Calculations on Ruddlesden-Popper Sr2HfO4 (stress-free, space group P42/ncm, the ideal Ruddlesden-Popper cell's axes a ≤ b, single domain at 0 K and fixed strain) with r²SCAN+rVV10 with PBEsol's Born charges and ε∞ (remark: not checked against measurements) yield a permittivity between fields of ±1 MV/cm (along b) of 22.3, a polarization induced by 1 MV/cm (along b) of 1.88 μC/cm² and an energy density stored at 1 MV/cm (along b) of 0.94 J/cm³.
Calculations on a perovskite superlattice with SrTiO3 and BaTiO3 layered parallel to the (001) plane (1 and 3 cation planes in turn, stress-free, space group Cm, pseudocubic axes a ≤ b, single domain at 0 K and fixed strain) with LDA (remark: the same calculation in r2SCAN+rVV10 missed its lab check; seems to include a switch that may be irreversible; the cell is polar, so this may be a frozen ferroelectric's response; omits the quantum motion that keeps real SrTiO3 non-polar) yield a permittivity between fields of ±1 MV/cm (normal to the layers) of 252, a polarization induced by 1 MV/cm (normal to the layers, in the stiffer sense) of 7.50 μC/cm², an energy density stored at 1 MV/cm (normal to the layers, in the stiffer sense) of 3.26 J/cm³, a polarization induced by 1 MV/cm (normal to the layers, in the softer sense) of 36.97 μC/cm² and an energy density stored at 1 MV/cm (normal to the layers, in the softer sense) of 2.90 J/cm³.
Calculations on rock-salt MgO with 4 Be for Mg in 16 formula units (one quasi-random cell, (001) film clamped to the lattice of NbN, space group P1, pseudocubic axes a ≤ b, single domain at 0 K and fixed strain) with r²SCAN+rVV10 with PBEsol's Born charges and ε∞ (remark: not checked against measurements; the rock-salt cell is far from its ideal form; r2SCAN+rVV10 misses the rise in permittivity seen in real (Be,Mg)O films) yield a permittivity between fields of ±1 MV/cm (normal to the film) of 9.52, a polarization induced by 1 MV/cm (normal to the film, in the stiffer sense) of 0.74 μC/cm² and an energy density stored at 1 MV/cm (normal to the film, in the stiffer sense) of 0.37 J/cm³.